Simulation summary

Task: estimate the r²SCAN+rVV10 result for the reaction Si-O + HBr → Si-Br + H-O of one molecule with one Si-O bond in amorphous silicon oxycarbide with 9% C and no H (modelled as Si42C10O64) (at one 1.66 Å bond picked as typical, with the attacked Si bonded to 3 O and 1 C, and the leaving O to 2 Si at an angle of 129° to the bond) (remark: the glass is a bond-switching model).
Answer: zero-point correction to the energy of the molecule beside the bond before it reacts (relative to the free gas and the empty glass) 0.04 eV